DFT results

[r²SCAN+rVV10] FeSn16B7F56 (space group Cm) (remark: the magnetic order is undecided): net magnetization = 0.06 μB per atom
[DFT (r2SCAN)] AlCa3O (space group Pm-3m), (211) face: γ_surf = 0.91 J/m²
[DFT (r2SCAN)] CdAg2SiTe3Se (space group P1): shear modulus G = 14 GPa, elastic modulus = 38 GPa
[DFT (r2SCAN)] Mn5Si3-type Zr5Si3 (space group P63/mcm): elongation of the equilibrium morphology = 1, ECS flatness = 1.139, fractional area of the dominant set of symmetry-equivalent faces on the Wulff polyhedron = 32 %, average surface energy γ_avg of the Wulff particle = 1.98 J/m², E_f of a 5 nm nanoparticle = -0.571 eV atom⁻¹, sphericity of the Wulff shape = 0.96
[r²SCAN+U] CoSm2BaO5 (space group Immm) (remark: 4f moments left out): highest magnetic moment on any atom = 2.46 μ_B, magnetisation μ_0M = 0.00 T, E(lowest non-FM order) − E(FM) = -54 meV per magnetic atom
[DFT (r2SCAN)] Mg3N2 (space group Ia-3), neutral Mg vacancy: net moment change per monovacancy (ΔM_vac) = 2 μ_B
[DFT (r2SCAN)] Zr9O2N4 (space group P-3c1): theoretical energy band gap = 0.00 eV
[DFT (r2SCAN)] CaAg9Al2 (space group I41/amd): average volume per atom = 18.7 Å³/atom
[DFT (r2SCAN)] Sc2InS (space group R-3m): net magnetization = 0.00 μB per atom
[DFT (PBEsol)] GaSc2Te (space group Cmcm), (010) face: γ_surf = 0.27 J/m²
[DFT (r2SCAN)] Hf2Zn (space group I4/mmm), (001) surface (remark: on the Hf side of (001), next to Hf): ΔE‡_diss(H2*, r²SCAN) = 0.18 eV, dissociative chemisorption energy of H2 with fragments on neighbouring sites at the r²SCAN level = -1.61 eV, H2 dissociation TS energy (r2SCAN) = -0.25 eV
[DFT (r2SCAN)] Ba2IrO5 (space group Pnma): energy cost of O2 loss = 3.08 eV per molecule, mass of O2 liberated in step 1 per unit mass of starting material = 2.1 %
[DFT (r2SCAN)] Na4WO5 (space group P-1), (1-11) surface: adsorption energy for H2O bound to a cationic metal or metalloid centre = -0.88 eV, adsorption energy for NH3 bound to a cationic metal or metalloid centre = -0.66 eV, E_ads(H2O) − E_ads(NH3) on a metal or metalloid ion = -0.22 eV
[DFT (r2SCAN)] PdHg (space group P213): lowest formation energy of an A_B + B_A antisite defect pair = 0.51 eV
[DFT (r2SCAN)] Fe9ZrHf2 (space group R-3m): net magnetization = 1.50 μB per atom
[a search for hops corrected in HSE06 (with a learned potential, which alone relaxed some or all structures)] Ga5Y3O12 garnet: 3D migration barrier of interstitial H (HSE06) = 0.465 eV
[DFT (PBEsol)] CaPt4Ga2 (space group P42/mnm): formation enthalpy = -0.76 eV atom⁻¹
[DFT (LDA)] Cu3PdLa4 (space group Pm), (210) face: γ_surf = 1.03 J/m²
[hybrid DFT (HSE06)] In2TeSe (space group P-6m2): theoretical direct gap E_g^dir = 0.70 eV, theoretical band-gap energy (incl. SOC) = 0.58 eV
[r²SCAN+rVV10] In2Te (space group P-3m1): theoretical energy band gap = 0.00 eV
[hybrid DFT (HSE06)] Sc15YSr16O40 (space group Cm): theoretical energy band gap = 5.34 eV
[DFT (r2SCAN)] Ba8Zn7TcC8O24F16 (space group Pm): shear modulus G = 31 GPa, elastic modulus = 81 GPa
[DFT (r2SCAN)] GeS2-II: optical dielectric constant calculated with r2SCAN = 5.53
[DFT (r2SCAN)] Nb16Bi15LuO64 (space group P1): net magnetization = 0.00 μB per atom
[DFT (r2SCAN)] In5Cu2Zr4 (space group P2/m), (10-3) face: E_vac − E_F = 3.99 eV
[DFT (r2SCAN)] Al2Ag3Ba (space group Cmcm): theoretical energy band gap = 0.00 eV
[DFT (r2SCAN)] OsMo5Nb6 (space group Immm): average volume per atom = 16.6 Å³/atom
[DFT (r2SCAN)] RhCoTi2 (space group P4/mmm): net magnetization = 0.00 μB per atom
[hybrid DFT (HSE06)] NiAuC4N4 (space group Cmcm): theoretical energy band gap = 2.60 eV
[r²SCAN+rVV10] Ga4LiNa3Se6 (space group C2/m): theoretical density = 4.24 g/cm^3, formation energy ΔE_cp relative to the most competing phases = 24 meV atom⁻¹, cohesion energy = 3.36 eV atom⁻¹
[r²SCAN+D4] ZrB (space group R-3m): compression modulus = 159 GPa
[hybrid DFT (HSE06)] AgBaSF (space group P4/nmm): theoretical direct gap E_g^dir = 2.52 eV, theoretical band-gap energy (incl. SOC) = 2.51 eV